1. Pt4NiAu (P4/mmm): HSE06 total magnetic moment per atom 0.34 μ_B/atom
2. Hf2N2Se (P-3m1): LDA atomic volume 14.3 Å³/atom